Task: estimate the transition-state theory on HSE06-D3(BJ)//r2SCAN+rVV10 result for the reaction O-H* + SiF4 → O-SiF3* + HF (first ligand exchange) on hydroxylated α-cristobalite SiO2(101) (single silanols, 4.9 OH/nm²) (in-plane supercell area of 1.63 nm²) (remark: r2SCAN+rVV10 missed its lab check on barriers).
Answer: log10 of the rate constant of crossing the barrier in s⁻¹ (from the adsorbed state, 300 °C) 4.0 and log10 of the rate constant of crossing the barrier in s⁻¹ (from the adsorbed state, 400 °C) 5.0